Calculated properties

We ran DFT (PBEsol) on La3Au3Sb2AsH3 (R3) (remark: doubtful: the gap is so narrow that the bands may be inverted) and found that its mean electron effective mass is 0.65 electron masses.

When AgBiTe2 (P4/mmm) is calculated with vdW-DF-cx, the calculated band gap is 0.00 eV. In the lab, AgBiTe2 (rocksalt (B1), Fm-3m) shows a band gap of 0.3 eV.